Relaxed structures from a DFT study of these cases:
- (cyclopentadienyl)indium adsorbed on a full inhibitor layer of (dimethylamino)trimethylsilane (bound by SiMe3(NMe2) + H* → SiC3H9* + C2H7N; 2.5 per nm²) on amorphous HfO2 with 6.7 OH per nm²
- the reaction O-H* + InCp → O-In* + CpH (InCp = (cyclopentadienyl)indium) at a full inhibitor layer of (dimethylamino)trimethylsilane (bound by SiMe3(NMe2) + H* → SiC3H9* + C2H7N; 2.5 per nm²) on amorphous HfO2 with 6.7 OH per nm²
- the reaction O-[C3H9Si]* + InCp → O-In* + [C3H9Si]C5H5 (InCp = (cyclopentadienyl)indium) at a full inhibitor layer of (dimethylamino)trimethylsilane (bound by SiMe3(NMe2) + H* → SiC3H9* + C2H7N; 2.5 per nm²) on amorphous HfO2 with 6.7 OH per nm²
- (cyclopentadienyl)indium adsorbed on a full inhibitor layer of (dimethylamino)trimethylsilane (bound by SiMe3(NMe2) + H* → SiC3H9* + C2H7N; 2.5 per nm²), less one molecule per cell, on amorphous HfO2 with 6.7 OH per nm²
- the reaction O-H* + InCp → O-In* + CpH (InCp = (cyclopentadienyl)indium) at a full inhibitor layer of (dimethylamino)trimethylsilane (bound by SiMe3(NMe2) + H* → SiC3H9* + C2H7N; 2.5 per nm²), less one molecule per cell, on amorphous HfO2 with 6.7 OH per nm²
- the reaction O-[C3H9Si]* + InCp → O-In* + [C3H9Si]C5H5 (InCp = (cyclopentadienyl)indium) at a full inhibitor layer of (dimethylamino)trimethylsilane (bound by SiMe3(NMe2) + H* → SiC3H9* + C2H7N; 2.5 per nm²), less one molecule per cell, on amorphous HfO2 with 6.7 OH per nm²

They can include metastable forms and reference structures, such as a clean host or a free molecule. Learned potentials proposed many of the starting structures, and made any amorphous part.

A slab (C9H37Hf28InO63Si3), relaxed in r2SCAN+rVV10 with the first 49 atoms held:
141
Lattice="11.0452 0 0 -0.3012 10.8186 0 0 0 30" pbc="T T F"
H 3.936 6.808 6
O 4.147 7.473 6.655
H 0.503 1.544 7.021
H 2.618 3.776 7.005
O 1.034 0.885 7.479
O 1.971 3.436 7.627
H 6.892 8.544 7.691
O 1.544 9.102 7.87
O 9.528 8.735 8.066
Hf 3.057 7.979 8.209
H 4.377 10.627 8.22
O 2.018 6.307 8.3
O 4.565 9.685 8.312
O 6.901 8.257 8.61
Hf -0.088 9.996 8.559
O 10.165 4.413 8.75
Hf 2.333 1.742 8.914
O 4.261 1.958 8.916
Hf 1.026 4.792 8.981
H 6.879 6.044 8.958
O 9.872 0.572 9.287
O 6.962 5.309 9.578
O 7.571 2.533 9.751
Hf 8.725 8.243 9.782
O 1.72 0.124 9.932
Hf 5.617 9.168 10.042
O 1.548 3.061 10.13
Hf 8.717 4.309 10.109
O 3.958 7.954 10.117
Hf 5.618 2.347 10.356
O 9.403 6.454 10.389
O 10.53 9.066 10.431
O 5.564 0.263 10.567
Hf 8.797 1.012 10.78
O 7.66 9.826 10.836
O 0.983 5.385 10.872
O 5.046 4.194 10.951
O 6.887 7.56 10.973
O 9.74 2.813 11.216
Hf 6.206 5.764 11.69
O 1.466 8.172 11.661
Hf 0.733 10.249 11.7
Hf -0.152 6.857 11.828
Hf 0.517 3.438 11.92
O 7.726 4.499 11.956
O 4.279 2.079 12.061
O 6.846 1.814 12.203
Hf 3.387 7.977 12.179
O 5.192 9.052 12.168
O 9.963 0.177 12.265
O 4.179 6.124 12.345
O 0.997 1.488 12.358
Hf 5.174 0.308 12.645
O 10.286 5.042 12.598
O 2.788 10.191 12.577
Hf 7.386 8.705 12.74
Hf 4.041 3.961 12.823
O 9.406 8.106 12.787
O 2.067 3.991 13.143
O 6.751 6.894 13.465
O 6.709 10.468 13.481
Hf 7.489 3.149 13.582
O 5.811 4.312 13.609
O 0.446 9.913 13.735
O 0.367 6.889 13.924
Hf 10.779 1.062 14
O -0.07 3.154 14.207
O 3.013 8.1 14.247
O 8.849 1.733 14.308
O 4.517 0.004 14.566
Hf 10.234 5.166 14.581
Hf 10.148 8.602 14.746
O 3.847 2.747 14.819
O 8.291 4.697 14.831
O 7.949 8.775 14.836
Hf 2.262 10.06 14.756
O 6.477 1.886 14.936
H 5.781 4.865 14.969
O 1.533 1.231 15.113
Hf 1.866 3.321 15.092
O 3.261 5.189 15.069
Hf 7.893 0.145 15.156
Hf 7.423 6.699 15.357
Hf 1.93 6.802 15.397
O 9.613 10.531 15.411
O 9.463 6.849 15.632
O 0.787 5.032 15.778
Hf 4.842 1.457 15.933
O 5.867 5.325 15.885
O 1.005 8.632 15.865
O 3.106 10.777 16.699
O 6.715 0.264 16.88
Hf 4.13 4.927 16.877
O 6.561 7.68 16.869
O 2.543 3.468 17.169
O 2.9 6.568 17.19
H 2.739 0.138 17.368
O 5.127 3.018 17.416
H 6.072 3.166 17.549
H 6.04 7.114 17.452
H 0.795 1.009 17.687
H 9.143 1.92 17.766
H 7.827 4.926 17.774
H 10.45 4.008 17.93
H 9.163 9.904 18.06
H 7.812 8.802 18.35
Si 7.363 0.327 18.412
H 7.795 2.827 18.441
H 8.287 6.504 18.414
C 8.366 1.905 18.539
H 0.423 5.321 18.497
C 1.157 1.39 18.647
Si 1.676 3.186 18.567
O 5.023 5.817 18.575
C 0.171 4.271 18.66
C 7.907 5.52 18.691
In 3.559 7.904 18.729
C 8.261 9.746 18.661
H 1.975 0.753 19.003
H 8.667 5.038 19.31
H 5.248 1.111 19.431
H 0.345 1.274 19.37
H 8.88 1.959 19.504
Si 6.29 5.637 19.627
H 5.137 10.191 19.648
C 5.974 0.324 19.653
H 10.774 4.171 19.656
H 8.573 9.675 19.707
H 3.673 2.955 20.017
C 2.771 3.567 20.024
H 3.082 4.615 20.045
H 6.001 3.201 20.119
H 6.463 8.058 20.202
H 6.351 0.495 20.666
C 6.118 4.117 20.699
C 6.374 7.122 20.759
H 2.232 3.364 20.953
H 7.024 4.011 21.304
H 5.269 4.19 21.381
H 7.256 7.042 21.401
H 5.5 7.199 21.411

A slab (C9H38Hf28O63Si3), relaxed in r2SCAN+rVV10 with the first 49 atoms held:
141
Lattice="11.0452 0 0 -0.3012 10.8186 0 0 0 30" pbc="T T F"
H 3.936 6.808 6
O 4.147 7.473 6.655
H 0.503 1.544 7.021
H 2.618 3.776 7.005
O 1.034 0.885 7.479
O 1.971 3.436 7.627
H 6.892 8.544 7.691
O 1.544 9.102 7.87
O 9.528 8.735 8.066
Hf 3.057 7.979 8.209
H 4.377 10.627 8.22
O 2.018 6.307 8.3
O 4.565 9.685 8.312
O 6.901 8.257 8.61
Hf -0.088 9.996 8.559
O 10.165 4.413 8.75
Hf 2.333 1.742 8.914
O 4.261 1.958 8.916
Hf 1.026 4.792 8.981
H 6.879 6.044 8.958
O 9.872 0.572 9.287
O 6.962 5.309 9.578
O 7.571 2.533 9.751
Hf 8.725 8.243 9.782
O 1.72 0.124 9.932
Hf 5.617 9.168 10.042
O 1.548 3.061 10.13
Hf 8.717 4.309 10.109
O 3.958 7.954 10.117
Hf 5.618 2.347 10.356
O 9.403 6.454 10.389
O 10.53 9.066 10.431
O 5.564 0.263 10.567
Hf 8.797 1.012 10.78
O 7.66 9.826 10.836
O 0.983 5.385 10.872
O 5.046 4.194 10.951
O 6.887 7.56 10.973
O 9.74 2.813 11.216
Hf 6.206 5.764 11.69
O 1.466 8.172 11.661
Hf 0.733 10.249 11.7
Hf -0.152 6.857 11.828
Hf 0.517 3.438 11.92
O 7.726 4.499 11.956
O 4.279 2.079 12.061
O 6.846 1.814 12.203
Hf 3.387 7.977 12.179
O 5.192 9.052 12.168
O 9.965 0.185 12.263
O 4.173 6.123 12.346
O 0.998 1.493 12.351
Hf 5.181 0.306 12.645
O 10.282 5.044 12.592
O 2.785 10.195 12.572
Hf 4.038 3.955 12.81
O 9.401 8.105 12.805
Hf 7.375 8.683 12.758
O 2.067 4.014 13.151
O 6.741 6.884 13.475
O 6.717 10.459 13.487
Hf 7.48 3.151 13.581
O 5.803 4.318 13.599
O 0.439 9.911 13.731
O 0.387 6.877 13.914
Hf 10.778 1.069 13.991
O -0.064 3.16 14.198
O 2.995 8.102 14.244
O 8.849 1.749 14.316
O 4.505 0.002 14.558
Hf 10.234 5.157 14.576
O 3.852 2.788 14.827
O 8.289 4.7 14.843
Hf 10.138 8.612 14.753
Hf 2.25 10.079 14.756
O 6.47 1.876 14.91
O 7.916 8.752 14.884
H 5.731 4.907 14.951
O 1.546 1.234 15.079
Hf 1.862 3.343 15.103
Hf 7.887 0.157 15.16
O 3.202 5.224 15.151
Hf 7.461 6.661 15.397
Hf 1.894 6.822 15.374
O 9.604 10.531 15.386
O 9.496 6.84 15.614
O 0.751 5.035 15.817
Hf 4.836 1.459 15.919
O 5.831 5.346 15.872
O 0.983 8.642 15.867
O 3.383 0 16.687
O 6.666 0.258 16.849
Hf 4.165 4.868 16.927
O 2.534 3.444 17.164
O 2.91 6.613 17.214
O 6.912 7.374 17.158
H 0.11 1.43 17.26
H 10.393 3.034 17.259
H 2.741 0.164 17.384
O 5.11 2.964 17.413
H 6.332 6.865 17.736
H 5.987 3.076 17.793
C -0.054 2.335 17.851
H 2.947 7.14 18.014
H 8.357 8.905 17.989
H 9.203 10.471 18.044
Si 6.758 10.732 18.433
Si 1.545 3.09 18.457
C 8.407 9.871 18.494
H 5.235 8.825 18.573
H 10.391 2.052 18.723
H 0.668 5.37 18.74
O 4.884 5.535 18.667
H 7.833 2.256 18.836
H 4.439 10.299 19.144
C 5.374 9.733 19.162
H 2.202 0.816 19.274
C 7.211 1.531 19.371
C 1.192 4.661 19.385
H 3.504 1.99 19.52
H 8.687 9.69 19.537
C 2.421 1.85 19.555
H 6.234 1.979 19.563
H 2.116 5.135 19.723
H 7.038 7.457 19.903
H 7.622 5.81 20.086
H 3.695 7.893 20.233
H 5.579 9.452 20.198
H 7.682 1.363 20.344
H 0.574 4.472 20.267
Si 5.155 5.849 20.251
C 6.883 6.528 20.453
H 2.104 1.959 20.596
C 3.883 7.061 20.913
H 5.781 3.56 21.013
H 4.033 3.803 21.113
H 2.93 6.572 21.124
C 5.003 4.284 21.262
H 7.101 6.717 21.508
H 4.234 7.495 21.854
H 5.095 4.512 22.328

A slab (C14H43Hf28InO63Si3), relaxed in r2SCAN+rVV10 with the first 49 atoms held:
152
Lattice="11.0452 0 0 -0.3012 10.8186 0 0 0 30" pbc="T T F"
H 3.936 6.808 6
O 4.147 7.473 6.655
H 0.503 1.544 7.021
H 2.618 3.776 7.005
O 1.034 0.885 7.479
O 1.971 3.436 7.627
H 6.892 8.544 7.691
O 1.544 9.102 7.87
O 9.528 8.735 8.066
Hf 3.057 7.979 8.209
H 4.377 10.627 8.22
O 2.018 6.307 8.3
O 4.565 9.685 8.312
O 6.901 8.257 8.61
Hf -0.088 9.996 8.559
O 10.165 4.413 8.75
Hf 2.333 1.742 8.914
O 4.261 1.958 8.916
Hf 1.026 4.792 8.981
H 6.879 6.044 8.958
O 9.872 0.572 9.287
O 6.962 5.309 9.578
O 7.571 2.533 9.751
Hf 8.725 8.243 9.782
O 1.72 0.124 9.932
Hf 5.617 9.168 10.042
O 1.548 3.061 10.13
Hf 8.717 4.309 10.109
O 3.958 7.954 10.117
Hf 5.618 2.347 10.356
O 9.403 6.454 10.389
O 10.53 9.066 10.431
O 5.564 0.263 10.567
Hf 8.797 1.012 10.78
O 7.66 9.826 10.836
O 0.983 5.385 10.872
O 5.046 4.194 10.951
O 6.887 7.56 10.973
O 9.74 2.813 11.216
Hf 6.206 5.764 11.69
O 1.466 8.172 11.661
Hf 0.733 10.249 11.7
Hf -0.152 6.857 11.828
Hf 0.517 3.438 11.92
O 7.726 4.499 11.956
O 4.279 2.079 12.061
O 6.846 1.814 12.203
Hf 3.387 7.977 12.179
O 5.192 9.052 12.168
O 9.945 0.182 12.272
O 0.983 1.487 12.348
O 4.18 6.126 12.352
Hf 5.18 0.309 12.637
O 10.287 5.044 12.593
O 2.772 10.182 12.553
Hf 4.05 3.951 12.828
O 9.403 8.105 12.81
Hf 7.385 8.704 12.752
O 2.079 4.002 13.15
O 6.758 6.889 13.469
O 6.701 10.463 13.502
Hf 7.502 3.149 13.579
O 5.822 4.331 13.597
O 0.425 9.909 13.73
O 0.392 6.876 13.922
Hf 10.761 1.065 13.997
O -0.056 3.159 14.201
O 8.855 1.756 14.329
O 3.007 8.11 14.255
O 4.452 0.066 14.52
Hf 10.251 5.157 14.576
Hf 2.241 10.088 14.733
O 8.298 4.72 14.82
Hf 10.139 8.617 14.769
O 6.501 1.929 14.941
O 3.882 2.818 14.879
H 5.776 4.894 14.938
O 7.91 8.746 14.877
O 1.55 1.23 15.068
Hf 1.889 3.332 15.106
O 3.229 5.241 15.143
Hf 7.855 0.155 15.192
Hf 7.461 6.665 15.35
Hf 1.904 6.819 15.388
O 9.597 10.524 15.413
O 9.485 6.839 15.626
O 0.777 5.035 15.799
O 5.871 5.336 15.867
O 0.985 8.639 15.87
Hf 4.909 1.413 15.958
O 6.465 0.059 16.673
O 3.102 10.756 16.681
Hf 4.188 4.823 16.9
O 6.74 7.528 17.077
H 0.804 1.043 17.222
O 2.515 3.455 17.188
O 2.904 6.546 17.249
H 2.781 0.014 17.411
O 5.106 2.925 17.468
H 6.315 6.857 17.641
In 5.251 9.23 17.831
H 5.972 3.05 17.874
H 10.553 4.294 18.038
H 3.027 7.122 18.01
C 0.865 1.34 18.272
H 9.012 2.283 18.382
H 7.373 1.65 18.49
Si 1.61 3.042 18.527
O 5.059 5.57 18.556
H 10.899 1.294 18.676
H 1.439 0.579 18.814
C 0.274 4.311 18.815
H 0.694 5.32 18.825
C 8.168 2.141 19.061
H 8 9.831 19.1
H 7.833 3.131 19.381
H 9.699 10.089 19.466
H 10.834 4.13 19.778
H 7.675 6.604 19.827
H 3.506 2.215 19.887
C 8.693 10.137 19.889
C 2.725 2.968 20.012
H 5.471 0.902 20.111
Si 5.329 5.859 20.147
H 6.63 8.004 20.072
H 3.214 3.921 20.209
H 5.568 3.384 20.419
C 6.807 6.974 20.381
H 3.554 7.576 20.353
Si 8.609 1.033 20.513
H 8.629 9.399 20.691
H 2.928 6.001 20.842
H 10.949 1.786 20.907
H 2.15 2.707 20.905
C 3.802 6.655 20.887
C 5.936 0.447 20.976
C 5.735 4.259 21.048
H 4.515 9.416 21.213
H 6.785 4.262 21.353
H 7.077 7 21.441
C 10.04 1.721 21.507
C 5.296 10.082 21.55
C 7.097 1.014 21.695
H 9.823 2.72 21.894
H 5.131 4.126 21.949
H 3.962 6.918 21.936
H 6.997 2.063 21.992
H 10.259 1.073 22.359
C 6.159 9.844 22.683
C 7.329 0.062 22.804
H 6.113 8.975 23.326
H 8.091 0.181 23.561

A slab (C6H29Hf28InO63Si2), relaxed in r2SCAN+rVV10 with the first 49 atoms held:
129
Lattice="11.0452 0 0 -0.3012 10.8186 0 0 0 30" pbc="T T F"
H 3.936 6.808 6
O 4.147 7.473 6.655
H 0.503 1.544 7.021
H 2.618 3.776 7.005
O 1.034 0.885 7.479
O 1.971 3.436 7.627
H 6.892 8.544 7.691
O 1.544 9.102 7.87
O 9.528 8.735 8.066
Hf 3.057 7.979 8.209
H 4.377 10.627 8.22
O 2.018 6.307 8.3
O 4.565 9.685 8.312
O 6.901 8.257 8.61
Hf -0.088 9.996 8.559
O 10.165 4.413 8.75
Hf 2.333 1.742 8.914
O 4.261 1.958 8.916
Hf 1.026 4.792 8.981
H 6.879 6.044 8.958
O 9.872 0.572 9.287
O 6.962 5.309 9.578
O 7.571 2.533 9.751
Hf 8.725 8.243 9.782
O 1.72 0.124 9.932
Hf 5.617 9.168 10.042
O 1.548 3.061 10.13
Hf 8.717 4.309 10.109
O 3.958 7.954 10.117
Hf 5.618 2.347 10.356
O 9.403 6.454 10.389
O 10.53 9.066 10.431
O 5.564 0.263 10.567
Hf 8.797 1.012 10.78
O 7.66 9.826 10.836
O 0.983 5.385 10.872
O 5.046 4.194 10.951
O 6.887 7.56 10.973
O 9.74 2.813 11.216
Hf 6.206 5.764 11.69
O 1.466 8.172 11.661
Hf 0.733 10.249 11.7
Hf -0.152 6.857 11.828
Hf 0.517 3.438 11.92
O 7.726 4.499 11.956
O 4.279 2.079 12.061
O 6.846 1.814 12.203
Hf 3.387 7.977 12.179
O 5.192 9.052 12.168
O 9.938 0.177 12.278
O 0.974 1.477 12.348
O 4.174 6.116 12.338
O 2.777 10.176 12.547
Hf 5.176 0.31 12.638
O 10.292 5.039 12.589
Hf 7.385 8.704 12.75
Hf 4.042 3.982 12.804
O 9.4 8.098 12.808
O 2.088 3.909 13.157
O 6.75 6.883 13.465
O 6.694 10.456 13.504
Hf 7.501 3.131 13.588
O 5.81 4.299 13.591
O 0.432 9.904 13.731
O 0.391 6.874 13.916
Hf 10.771 1.062 14.002
O -0.064 3.158 14.213
O 3.011 8.112 14.244
O 8.861 1.745 14.323
O 4.421 0.117 14.515
Hf 10.245 5.157 14.572
Hf 2.241 10.081 14.741
O 8.291 4.72 14.803
Hf 10.148 8.603 14.767
H 5.799 4.875 14.897
O 7.909 8.738 14.876
O 6.508 1.902 14.955
O 3.209 5.222 15.042
O 1.568 1.224 15.081
O 3.912 2.88 15.141
Hf 1.871 3.325 15.142
Hf 7.874 0.141 15.185
Hf 7.447 6.661 15.344
Hf 1.925 6.808 15.381
O 9.608 10.509 15.408
O 9.473 6.834 15.631
O 0.763 5.053 15.804
O 5.883 5.312 15.833
O 0.984 8.622 15.868
Hf 4.956 1.341 16.024
O 6.521 0.015 16.693
O 3.145 10.647 16.702
Hf 4.195 4.686 16.794
H 10.323 2.93 17.127
O 6.659 7.506 17.068
O 2.4 3.552 17.223
O 3.035 6.519 17.154
H 0.148 1.421 17.436
O 5.036 2.808 17.531
H 2.557 10.669 17.463
H 6.204 6.813 17.581
C 10.907 2.382 17.874
H 3.116 6.965 18.001
In 5.489 9.267 18.059
H 5.586 2.867 18.315
H 0.302 5.595 18.408
Si 1.342 3.354 18.483
O 5.017 5.388 18.516
H 10.234 2.175 18.712
C 0.792 4.994 19.176
H 7.955 6.033 19.328
H 2.621 1.437 19.432
H 1.637 5.566 19.569
H 6.978 3.136 19.741
C 2.23 2.386 19.809
H 0.086 4.845 19.998
Si 5.681 5.271 20.002
H 7.042 7.364 20.032
C 7.241 6.293 20.114
H 3.08 2.959 20.189
H 5.357 2.788 20.387
C 6.185 3.501 20.404
H 1.574 2.168 20.656
H 7.733 6.122 21.076
H 4.146 6.882 21.075
H 3.548 5.234 21.283
C 4.449 5.852 21.28
H 6.602 3.47 21.415
H 4.872 5.826 22.288

A slab (C11H35Hf28InO63Si2), relaxed in r2SCAN+rVV10 with the first 49 atoms held:
140
Lattice="11.0452 0 0 -0.3012 10.8186 0 0 0 30" pbc="T T F"
H 3.936 6.808 6
O 4.147 7.473 6.655
H 0.503 1.544 7.021
H 2.618 3.776 7.005
O 1.034 0.885 7.479
O 1.971 3.436 7.627
H 6.892 8.544 7.691
O 1.544 9.102 7.87
O 9.528 8.735 8.066
Hf 3.057 7.979 8.209
H 4.377 10.627 8.22
O 2.018 6.307 8.3
O 4.565 9.685 8.312
O 6.901 8.257 8.61
Hf -0.088 9.996 8.559
O 10.165 4.413 8.75
Hf 2.333 1.742 8.914
O 4.261 1.958 8.916
Hf 1.026 4.792 8.981
H 6.879 6.044 8.958
O 9.872 0.572 9.287
O 6.962 5.309 9.578
O 7.571 2.533 9.751
Hf 8.725 8.243 9.782
O 1.72 0.124 9.932
Hf 5.617 9.168 10.042
O 1.548 3.061 10.13
Hf 8.717 4.309 10.109
O 3.958 7.954 10.117
Hf 5.618 2.347 10.356
O 9.403 6.454 10.389
O 10.53 9.066 10.431
O 5.564 0.263 10.567
Hf 8.797 1.012 10.78
O 7.66 9.826 10.836
O 0.983 5.385 10.872
O 5.046 4.194 10.951
O 6.887 7.56 10.973
O 9.74 2.813 11.216
Hf 6.206 5.764 11.69
O 1.466 8.172 11.661
Hf 0.733 10.249 11.7
Hf -0.152 6.857 11.828
Hf 0.517 3.438 11.92
O 7.726 4.499 11.956
O 4.279 2.079 12.061
O 6.846 1.814 12.203
Hf 3.387 7.977 12.179
O 5.192 9.052 12.168
O 9.958 0.164 12.265
O 0.982 1.476 12.341
O 4.172 6.114 12.334
O 2.791 10.177 12.542
Hf 5.174 0.311 12.629
O 10.301 5.042 12.597
Hf 7.378 8.699 12.744
Hf 4.03 3.996 12.786
O 9.4 8.091 12.781
O 2.086 3.88 13.158
O 6.736 6.886 13.471
O 6.694 10.462 13.491
Hf 7.477 3.127 13.621
O 5.782 4.26 13.613
O 0.451 9.893 13.732
O 0.38 6.9 13.924
Hf 10.791 1.064 13.992
O -0.066 3.154 14.227
O 3.009 8.12 14.24
O 8.862 1.727 14.261
O 4.423 0.173 14.504
Hf 10.222 5.158 14.578
Hf 10.134 8.588 14.734
Hf 2.27 10.097 14.717
O 8.279 4.696 14.809
O 7.95 8.764 14.825
H 5.779 4.874 14.946
O 3.205 5.193 15.014
Hf 7.914 0.134 15.146
O 1.583 1.218 15.068
O 6.562 1.869 15.1
O 3.908 2.855 15.23
Hf 1.865 3.335 15.164
Hf 7.411 6.682 15.376
Hf 1.949 6.78 15.374
O 9.635 10.517 15.394
O 9.452 6.839 15.623
O 0.757 5.073 15.784
O 5.867 5.314 15.865
O 1.002 8.63 15.917
Hf 4.91 1.336 16.084
O 3.038 10.707 16.73
O 6.212 10.68 16.667
Hf 4.179 4.665 16.839
O 6.627 7.7 16.917
H 6.142 9.756 16.978
H 10.906 1.899 17.145
O 3.01 6.483 17.134
O 2.344 3.599 17.238
H 10.066 3.467 17.252
H 3.427 10.093 17.414
H 6.076 7.209 17.539
O 5.012 2.779 17.599
C 10.696 2.757 17.794
H 7.608 4.071 18.044
H 3.128 6.926 17.98
In 0.873 10.055 18.038
H 4.465 8.373 18.056
H 8.135 5.748 18.277
H 0.414 5.924 18.359
H 5.227 2.74 18.535
Si 1.21 3.56 18.463
O 4.924 5.382 18.54
H 10.099 2.369 18.625
C 7.735 4.864 18.787
C 3.97 8.966 18.813
C 0.803 5.253 19.126
H 5.493 10.521 19.244
H 2.098 7.806 19.309
C 2.709 8.695 19.425
H 2.322 1.592 19.51
H 8.499 4.539 19.498
C 4.527 10.082 19.463
H 1.684 5.706 19.587
Si 6.12 5.259 19.658
C 1.958 2.567 19.841
H 0.044 5.159 19.909
H 6.599 7.672 19.941
H 2.817 3.101 20.259
H 5.695 2.871 20.44
C 2.529 9.649 20.463
C 3.635 10.504 20.467
C 6.278 6.858 20.595
H 1.248 2.397 20.654
C 5.723 3.88 20.867
H 5.325 7.161 21.035
H 4.082 0.526 21.132
H 1.687 9.689 21.141
H 4.759 4.055 21.352
H 7.013 6.769 21.4
H 6.481 3.853 21.655

A slab (C11H35Hf28InO63Si2), relaxed in r2SCAN+rVV10 with the first 49 atoms held:
140
Lattice="11.0452 0 0 -0.3012 10.8186 0 0 0 30" pbc="T T F"
H 3.936 6.808 6
O 4.147 7.473 6.655
H 0.503 1.544 7.021
H 2.618 3.776 7.005
O 1.034 0.885 7.479
O 1.971 3.436 7.627
H 6.892 8.544 7.691
O 1.544 9.102 7.87
O 9.528 8.735 8.066
Hf 3.057 7.979 8.209
H 4.377 10.627 8.22
O 2.018 6.307 8.3
O 4.565 9.685 8.312
O 6.901 8.257 8.61
Hf -0.088 9.996 8.559
O 10.165 4.413 8.75
Hf 2.333 1.742 8.914
O 4.261 1.958 8.916
Hf 1.026 4.792 8.981
H 6.879 6.044 8.958
O 9.872 0.572 9.287
O 6.962 5.309 9.578
O 7.571 2.533 9.751
Hf 8.725 8.243 9.782
O 1.72 0.124 9.932
Hf 5.617 9.168 10.042
O 1.548 3.061 10.13
Hf 8.717 4.309 10.109
O 3.958 7.954 10.117
Hf 5.618 2.347 10.356
O 9.403 6.454 10.389
O 10.53 9.066 10.431
O 5.564 0.263 10.567
Hf 8.797 1.012 10.78
O 7.66 9.826 10.836
O 0.983 5.385 10.872
O 5.046 4.194 10.951
O 6.887 7.56 10.973
O 9.74 2.813 11.216
Hf 6.206 5.764 11.69
O 1.466 8.172 11.661
Hf 0.733 10.249 11.7
Hf -0.152 6.857 11.828
Hf 0.517 3.438 11.92
O 7.726 4.499 11.956
O 4.279 2.079 12.061
O 6.846 1.814 12.203
Hf 3.387 7.977 12.179
O 5.192 9.052 12.168
O 9.967 0.18 12.26
O 0.998 1.493 12.352
O 4.181 6.124 12.352
Hf 5.166 0.301 12.63
O 10.284 5.044 12.594
O 2.783 10.186 12.551
Hf 7.381 8.695 12.75
Hf 4.041 3.954 12.823
O 9.405 8.105 12.796
O 2.07 4.009 13.152
O 6.751 6.893 13.478
O 6.708 10.467 13.488
Hf 7.484 3.152 13.592
O 5.809 4.317 13.612
O 0.443 9.916 13.729
O 0.385 6.879 13.917
Hf 10.782 1.072 13.992
O -0.06 3.162 14.205
O 3.007 8.111 14.243
O 8.856 1.745 14.285
O 4.469 0.055 14.523
Hf 10.236 5.156 14.578
Hf 10.149 8.612 14.745
Hf 2.249 10.081 14.75
O 3.864 2.794 14.836
O 8.29 4.709 14.836
O 7.934 8.767 14.859
O 6.531 1.899 15.027
H 5.765 4.918 14.962
O 1.547 1.236 15.088
Hf 1.871 3.338 15.111
O 3.225 5.235 15.132
Hf 7.891 0.156 15.153
Hf 7.45 6.696 15.389
Hf 1.909 6.815 15.372
O 9.616 10.532 15.391
O 9.484 6.846 15.619
O 0.763 5.044 15.812
Hf 4.84 1.437 15.942
O 5.858 5.366 15.883
O 0.99 8.638 15.85
O 6.476 0.037 16.696
O 3.095 10.779 16.683
Hf 4.174 4.855 16.915
O 6.826 7.589 17.077
H 6.033 9.983 17.093
O 2.551 3.439 17.165
O 2.905 6.583 17.219
H 10.983 1.721 17.269
H 2.791 0.108 17.415
O 5.132 2.961 17.426
H 10.405 3.395 17.477
H 6.046 3.096 17.702
H 6.203 7.125 17.652
H 10.729 7.003 17.79
C 10.952 2.576 17.952
H 2.853 7.051 18.056
H 1.171 9.168 18.285
H 7.929 4.899 18.418
Si 1.617 3.085 18.506
O 4.956 5.568 18.608
C 10.709 7.594 18.695
In 8.99 9.507 18.685
H 10.374 2.261 18.826
C 0.457 8.738 18.974
H 1.96 0.688 19.12
H 7.368 3.362 19.106
H 1.031 5.411 19.114
H 3.477 1.604 19.273
C 7.513 4.428 19.314
C 2.395 1.646 19.421
C 1.551 4.584 19.6
C 9.881 7.356 19.819
H 2.552 4.927 19.872
Si 5.934 5.278 19.89
H 9.176 6.547 19.922
H 6.823 7.59 19.987
H 8.28 4.47 20.092
C 0.112 9.205 20.262
H 2.216 1.738 20.495
H 1.018 4.358 20.528
H 4.751 3.233 20.642
C 6.342 6.91 20.694
C 10.154 8.355 20.784
H 0.537 10.061 20.765
H 5.427 7.392 21.049
C 5.089 4.156 21.12
H 7.012 6.793 21.55
H 4.221 4.634 21.581
H 9.685 8.446 21.753
H 5.777 3.879 21.923
